r²SCAN+rVV10 run on wurtzite BeO containing 25 at.% zinc relative to total cations, zero pressure, single Be36Zn12O48 SQS realization, uniform (no nucleation or domain walls) switching through the layered hexagonal structure (remark: this method missed its lab check; real films switch at far lower fields) finished: forward intrinsic coercive field (maximum-slope estimate from the switching path) = 40.0 MV/cm, intrinsic Ec from the steepest slope of the path (backward) = 39.3 MV/cm
r²SCAN+rVV10 run on Eu-substituted polar orthorhombic HfO2 with Eu on 6.25% of cation sites and 1.56% of the O sites vacant to compensate it, stress-free cell, one SQS of composition Hf30Eu2O63, uniform +P to -P reversal, polar ↔ spacer layers (remark: this method missed its lab check; another path to the same state is lower; real films switch at far lower fields) finished: forward intrinsic coercive field (maximum-slope estimate from the switching path) = 16.4 MV/cm, intrinsic Ec from the steepest slope of the path (backward) = 13.4 MV/cm
LDA run on Sc-substituted polar orthorhombic HfO2 with Sc on 6.25% of cation sites and 1.56% of the O sites vacant to compensate it, Hf30Sc2O63 SQS (one configuration), (001) film strained biaxially by +1%, collective polarization reversal with role reversal of polar and spacer layers (remark: the same calculation in r2SCAN+rVV10 missed its lab check; real films switch at far lower fields) finished: forward intrinsic coercive field (maximum-slope estimate from the switching path) = 26.8 MV/cm, intrinsic Ec from the steepest slope of the path (backward) = 26.3 MV/cm
PBEsol run on wurtzite ZnO containing 25 at.% cadmium relative to total cations, (0001)-oriented film at +3% epitaxial strain, biaxial, one Zn36Cd12O48 special quasirandom structure, uniform switching through the hexagonal layered (h-BN-type) phase (remark: the same calculation in r2SCAN+rVV10 missed its lab check; real films switch at far lower fields) finished: forward intrinsic coercive field (maximum-slope estimate from the switching path) = 14.6 MV/cm, intrinsic Ec from the steepest slope of the path (backward) = 14.3 MV/cm
LDA run on Sr-Ge co-doped wurtzite GaN with 4.17% Sr and 4.17% Ge on the cation sites, zero pressure, single Ga44Sr2Ge2N48 SQS realization, uniform (no nucleation or domain walls) switching through the layered hexagonal structure (remark: the same calculation in r2SCAN+rVV10 missed its lab check; real films switch at far lower fields) finished: forward intrinsic coercive field (maximum-slope estimate from the switching path) = 42.4 MV/cm, intrinsic Ec from the steepest slope of the path (backward) = 42.9 MV/cm
r²SCAN+rVV10 run on In-substituted polar orthorhombic ZrO2 with In on 6.25% of cation sites and 1.56% of the O sites vacant to compensate it, uniform switching through the tetragonal structure, (001) film, ε_biax = -2%, one quasirandom Zr30In2O63 cell (remark: this method missed its lab check; real films switch at far lower fields) finished: forward intrinsic coercive field (maximum-slope estimate from the switching path) = 8.4 MV/cm, intrinsic Ec from the steepest slope of the path (backward) = 9.4 MV/cm
LDA run on wurtzite GaN with Be on 25% of the cation sites and Ge on 25% of the cation sites, stress-free, one quasi-random Ga24Be12Ge12N48 cell, uniform polarization reversal through the layered hexagonal structure (remark: the same calculation in r2SCAN+rVV10 missed its lab check; real films switch at far lower fields) finished: forward intrinsic coercive field (maximum-slope estimate from the switching path) = 39.3 MV/cm, intrinsic Ec from the steepest slope of the path (backward) = 39.6 MV/cm
PBEsol run on HfO2:(La,Nb) in the polar Pca2₁ phase, on 6.25% and 6.25% of cation sites respectively, uniform switching through the tetragonal structure, (001) film, ε_biax = 0%, one quasirandom Hf28La2Nb2O64 cell (remark: the same calculation in r2SCAN+rVV10 missed its lab check; real films switch at far lower fields) finished: forward intrinsic coercive field (maximum-slope estimate from the switching path) = 12.3 MV/cm, intrinsic Ec from the steepest slope of the path (backward) = 13.4 MV/cm
r²SCAN run on wurtzite Al0.67Sc0.33N with Ca on 8.33% of the cation sites and Hf on 8.33% of the cation sites, stress-free, one quasi-random Al24Sc16Hf4Ca4N48 cell, uniform polarization reversal through the layered hexagonal structure (remark: the same calculation in r2SCAN+rVV10 missed its lab check; real films switch at far lower fields) finished: forward intrinsic coercive field (maximum-slope estimate from the switching path) = 9.1 MV/cm, intrinsic Ec from the steepest slope of the path (backward) = 7.8 MV/cm
PBEsol run on wurtzite GaN with Li on 12.5% of the cation sites and Zr on 25% of the cation sites, stress-free, one quasi-random Ga30Zr12Li6N48 cell, uniform polarization reversal through the layered hexagonal structure (remark: the same calculation in r2SCAN+rVV10 missed its lab check; real films switch at far lower fields) finished: forward intrinsic coercive field (maximum-slope estimate from the switching path) = 12.5 MV/cm, intrinsic Ec from the steepest slope of the path (backward) = 13.6 MV/cm
r²SCAN run on Zn-Ti co-doped wurtzite AlN with 16.7% Zn and 16.7% Ti on the cation sites, (0001)-oriented film at +1% epitaxial strain, biaxial, one Al32Zn8Ti8N48 special quasirandom structure, uniform switching through the hexagonal layered (h-BN-type) phase (remark: the same calculation in r2SCAN+rVV10 missed its lab check; real films switch at far lower fields) finished: forward intrinsic coercive field (maximum-slope estimate from the switching path) = 25.0 MV/cm, intrinsic Ec from the steepest slope of the path (backward) = 24.1 MV/cm
PBEsol run on Mg-substituted polar orthorhombic HfO2 with Mg on 6.25% of cation sites and 3.12% of the O sites vacant to compensate it, Hf30Mg2O62 SQS (one configuration), (001) film strained biaxially by -2%, collective polarization reversal with role reversal of polar and spacer layers (remark: the same calculation in r2SCAN+rVV10 missed its lab check; real films switch at far lower fields) finished: forward intrinsic coercive field (maximum-slope estimate from the switching path) = 12.1 MV/cm, intrinsic Ec from the steepest slope of the path (backward) = 6.1 MV/cm
r²SCAN run on wurtzite GaN with Ca on 8.33% of the cation sites and Ti on 8.33% of the cation sites, (0001) film at +2% biaxial strain, one quasi-random Ga40Ca4Ti4N48 cell, uniform polarization reversal through the layered hexagonal structure (remark: the same calculation in r2SCAN+rVV10 missed its lab check; real films switch at far lower fields) finished: forward intrinsic coercive field (maximum-slope estimate from the switching path) = 29.0 MV/cm, intrinsic Ec from the steepest slope of the path (backward) = 27.6 MV/cm
PBEsol run on HfO2:(Y,Mo) in the polar Pca2₁ phase, on 6.25% and 3.12% of cation sites respectively, stress-free cell, one SQS of composition Hf29Y2MoO64, uniform +P to -P reversal, polar ↔ spacer layers (remark: the same calculation in r2SCAN+rVV10 missed its lab check; another path to the same state is lower; real films switch at far lower fields) finished: forward intrinsic coercive field (maximum-slope estimate from the switching path) = 13.6 MV/cm, intrinsic Ec from the steepest slope of the path (backward) = 13.9 MV/cm
PBEsol run on wurtzite ZnO containing 8.33 at.% cadmium relative to total cations, (0001)-oriented film at +3% epitaxial strain, biaxial, one Zn44Cd4O48 special quasirandom structure, uniform switching through the hexagonal layered (h-BN-type) phase (remark: the same calculation in r2SCAN+rVV10 missed its lab check; real films switch at far lower fields) finished: forward intrinsic coercive field (maximum-slope estimate from the switching path) = 15.2 MV/cm, intrinsic Ec from the steepest slope of the path (backward) = 15.2 MV/cm
r²SCAN+rVV10 run on polar orthorhombic (Pca21) ZrO2, (011) film at -3% biaxial strain, uniform polarization reversal with oxygen crossing the cation planes, through Pbcm (remark: this method missed its lab check; real films switch at far lower fields) finished: forward intrinsic coercive field (maximum-slope estimate from the switching path) = 12.7 MV/cm, intrinsic Ec from the steepest slope of the path (backward) = 12.7 MV/cm
r²SCAN+rVV10 run on HfO2:(Ba,Nb) in the polar Pca2₁ phase, on 6.25% and 12.5% of cation sites respectively, stress-free cell, one SQS of composition Hf26Nb4Ba2O64, uniform +P to -P reversal, polar ↔ spacer layers (remark: this method missed its lab check; real films switch at far lower fields) finished: forward intrinsic coercive field (maximum-slope estimate from the switching path) = 11.0 MV/cm, intrinsic Ec from the steepest slope of the path (backward) = 10.1 MV/cm
LDA run on Gd-substituted polar orthorhombic Hf0.75Zr0.25O2 with Gd on 12.5% of cation sites and 3.12% of the O sites vacant to compensate it, stress-free cell, one SQS of composition Hf21Zr7Gd4O62, uniform +P to -P reversal, polar ↔ spacer layers (remark: the same calculation in r2SCAN+rVV10 missed its lab check; includes an atom's hop to another site; real films switch at far lower fields) finished: forward intrinsic coercive field (maximum-slope estimate from the switching path) = 11.6 MV/cm, intrinsic Ec from the steepest slope of the path (backward) = 2.7 MV/cm
r²SCAN run on Li-P co-doped wurtzite GaN with 8.33% Li and 8.33% P on the cation sites, zero pressure, single Ga40Li4P4N48 SQS realization, uniform (no nucleation or domain walls) switching through the layered hexagonal structure (remark: the same calculation in r2SCAN+rVV10 missed its lab check; real films switch at far lower fields) finished: forward intrinsic coercive field (maximum-slope estimate from the switching path) = 36.3 MV/cm, intrinsic Ec from the steepest slope of the path (backward) = 37.8 MV/cm
r²SCAN+rVV10 run on polar orthorhombic (Pca21) Hf0.5Zr0.5O2 with C on 1.56% of the anion sites and compensating vacancies on 1.56% of the O sites, stress-free, one quasi-random Hf16Zr16CO62 cell, uniform polarization reversal with the polar and spacer layers swapping roles (remark: this method missed its lab check; real films switch at far lower fields) finished: forward intrinsic coercive field (maximum-slope estimate from the switching path) = 9.7 MV/cm, intrinsic Ec from the steepest slope of the path (backward) = 8.5 MV/cm
r²SCAN+rVV10 run on La-substituted polar orthorhombic HfO2 with La on 6.25% of cation sites and 1.56% of the O sites vacant to compensate it, uniform switching through the tetragonal structure, (111) film, ε_biax = -2%, one quasirandom Hf30La2O63 cell (remark: this method missed its lab check; real films switch at far lower fields) finished: forward intrinsic coercive field (maximum-slope estimate from the switching path) = 9.4 MV/cm, intrinsic Ec from the steepest slope of the path (backward) = 6.7 MV/cm
PBEsol run on Mg-Ge co-doped wurtzite AlN with 25% Mg and 25% Ge on the cation sites, zero pressure, single Al24Mg12Ge12N48 SQS realization, uniform (no nucleation or domain walls) switching through the layered hexagonal structure (remark: the same calculation in r2SCAN+rVV10 missed its lab check; real films switch at far lower fields) finished: forward intrinsic coercive field (maximum-slope estimate from the switching path) = 29.8 MV/cm, intrinsic Ec from the steepest slope of the path (backward) = 27.2 MV/cm
PBEsol run on Ge-doped wurtzite ZnO with Ge on 4.17% of cation sites and charge-compensating vacancies on 4.17% of cation sites, zero pressure, single Zn44Ge2O48 SQS realization, uniform (no nucleation or domain walls) switching through the layered hexagonal structure (remark: the same calculation in r2SCAN+rVV10 missed its lab check; real films switch at far lower fields) finished: forward intrinsic coercive field (maximum-slope estimate from the switching path) = 15.9 MV/cm, intrinsic Ec from the steepest slope of the path (backward) = 15.9 MV/cm
r²SCAN run on Al-substituted polar orthorhombic Hf0.5Zr0.5O2 with Al on 6.25% of cation sites and 1.56% of the O sites vacant to compensate it, (001) film, +1% biaxial strain, Hf15Zr15Al2O63 SQS cell, homogeneous polarization switching via Pbcm with O crossing the cation planes (remark: the same calculation in r2SCAN+rVV10 missed its lab check; real films switch at far lower fields) finished: forward intrinsic coercive field (maximum-slope estimate from the switching path) = 19.0 MV/cm, intrinsic Ec from the steepest slope of the path (backward) = 16.3 MV/cm